DFT results

Li5 N3 Ni3 (space group P-62m) was studied in r²SCAN, where its resistivity at 300 K of a square wire 8 nm wide in r2SCAN, with any correction for spin-orbit coupling equals 1.8 μΩ cm, its Drude lifetime of the electrons at 300 K in r2SCAN, with any correction for spin-orbit coupling equals 67.5 fs, its phonon-limited resistivity at 77 K by Ziman's formula in r2SCAN, with any correction for spin-orbit coupling equals 0.25 μΩ cm, its plasma energy in r2SCAN, with any correction for spin-orbit coupling equals 5.11 eV, its rise of the phonon-limited resistivity with temperature at 300 K equals 0.449 % per K and its ratio of the highest to the lowest resistivity by direction in r2SCAN, with any correction for spin-orbit coupling equals 54.32.

Tb2PbN (space group P63/mmc) was studied in r²SCAN, where its formation energy equals -1.3 eV/atom.